At the r2SCAN+U level, NpFeCa$_2$O$_6$ (P-1) shows a sizes of spin moments (with spin-orbit coupling, Fe) of 3.34 μB, a sizes of spin moments (with spin-orbit coupling, Np) of 1.04 μB and a net spin moment (with spin-orbit coupling) of 4.94 μB per formula unit.
At the r2SCAN+rVV10 level, ZrMn$_2$Tl$_3$Se$_6$ (C2/m) shows a sizes of spin moments (with spin-orbit coupling, Mn) of 4.26 μB and a net spin moment (with spin-orbit coupling) of 9.14 μB per formula unit.
According to r2SCAN+rVV10, PuMnKSe$_3$ (Cmcm) has a sizes of spin moments (with spin-orbit coupling, Mn) of 4.11 μB and a sizes of spin moments (with spin-orbit coupling, Pu) of 4.64 μB.
According to DFT-r2SCAN, In$_3$PtPu$_3$Ge$_2$ (P-62m) has a sizes of spin moments (with spin-orbit coupling, Pu) of 4.90 μB and a net spin moment (with spin-orbit coupling) of 16.47 μB per formula unit.
According to DFT-r2SCAN, Ir$_5$NiMg$_2$B$_2$ (P4/mbm) has a sizes of spin moments (with spin-orbit coupling, Ni) of 0.82 μB.
According to r2SCAN+U, SnCrZnF$_6$ (Cc) has a sizes of spin moments (with spin-orbit coupling, Cr) of 3.06 μB and a net spin moment (with spin-orbit coupling) of 4.00 μB per formula unit.
According to DFT-r2SCAN, Au$_6$TiY (Pmm2) has a sizes of spin moments (with spin-orbit coupling, Ti) of 0.42 μB.
According to r2SCAN+rVV10, K3La2PaSe6 (C2/m) has a sizes of spin moments (with spin-orbit coupling, Pa) of 1.14 μB.
According to r2SCAN+U, WRbCsF$_6$ (P-31c) has a sizes of spin moments (with spin-orbit coupling, W) of 0.92 μB and a net spin moment (with spin-orbit coupling) of 1.93 μB per formula unit.
At the DFT-r2SCAN level, Na$_5$CmO$_5$ (C2/m) shows a sizes of spin moments (with spin-orbit coupling, Cm) of 4.86 μB and a net spin moment (with spin-orbit coupling) of 4.89 μB per formula unit.
At the r2SCAN+rVV10 level, U$_2$Tl$_3$RbSe$_6$ (C2/m) shows a sizes of spin moments (with spin-orbit coupling, U) of 1.82 μB.
According to r2SCAN+rVV10, Pu$_2$ScCl$_6$ (C2/m) has a sizes of spin moments (with spin-orbit coupling, Sc) of 0.40 μB, a sizes of spin moments (with spin-orbit coupling, Pu) of 5.03 μB and a net spin moment (with spin-orbit coupling) of 12.73 μB per formula unit.
At the r2SCAN+U+rVV10 level, CsPuVI6 (P312) shows a sizes of spin moments (with spin-orbit coupling, Pu) of 4.77 μB, a sizes of spin moments (with spin-orbit coupling, V) of 2.70 μB and a net spin moment (with spin-orbit coupling) of 7.87 μB per formula unit.
At the DFT-r2SCAN level, MgYb$_2$S$_4$ thiospinel shows a sizes of spin moments (with spin-orbit coupling, Yb) of 0.67 μB.
At the r2SCAN+U level, Cu$_2$BiYSr$_2$O$_7$ (Ima2) shows a sizes of spin moments (with spin-orbit coupling, Cu) of 0.59 μB.
According to DFT-r2SCAN, PdTiHf$_4$ (P4/mmm) has a sizes of spin moments (with spin-orbit coupling, Ti) of 1.20 μB.
At the DFT-r2SCAN level, NpLi$_8$O$_6$ (R-3) shows a sizes of spin moments (with spin-orbit coupling, Np) of 2.47 μB and a net spin moment (with spin-orbit coupling) of 2.87 μB per formula unit.
At the DFT-r2SCAN level, Ni$_9$Mn$_2$Te (P4/mmm) shows a sizes of spin moments (with spin-orbit coupling, Mn) of 3.58 μB and a net spin moment (with spin-orbit coupling) of 12.51 μB per formula unit.
At the DFT-r2SCAN level, MnIrPd6 (Fm-3m) shows a sizes of spin moments (with spin-orbit coupling, Mn) of 4.26 μB and a sizes of spin moments (with spin-orbit coupling, Ir) of 0.05 μB.
At the DFT-r2SCAN level, GaPt$_6$Fe$_5$ (Immm) shows a sizes of spin moments (with spin-orbit coupling, Fe) of 3.30 μB, a sizes of spin moments (with spin-orbit coupling, Pt) of 0.36 μB and a net spin moment (with spin-orbit coupling) of 18.02 μB per formula unit.
At the r2SCAN+rVV10 level, GdTl$_3$S$_3$ (P2$_1$/m) shows a sizes of spin moments (with spin-orbit coupling, Gd) of 6.93 μB.
At the r2SCAN+rVV10 level, NpBaK$_2$S$_4$ (P2/m) shows a sizes of spin moments (with spin-orbit coupling, Np) of 2.80 μB and a net spin moment (with spin-orbit coupling) of 2.87 μB per formula unit.
At the r2SCAN+U level, AgNiPuO6 (P-31c) shows a sizes of spin moments (with spin-orbit coupling, Ag) of 0.55 μB, a sizes of spin moments (with spin-orbit coupling, Ni) of 1.45 μB, a sizes of spin moments (with spin-orbit coupling, Pu) of 1.17 μB and a net spin moment (with spin-orbit coupling) of 0.86 μB per formula unit.
At the r2SCAN+rVV10 level, CsCaNpBr6 (P-31c) shows a sizes of spin moments (with spin-orbit coupling, Np) of 3.64 μB and a net spin moment (with spin-orbit coupling) of 3.88 μB per formula unit.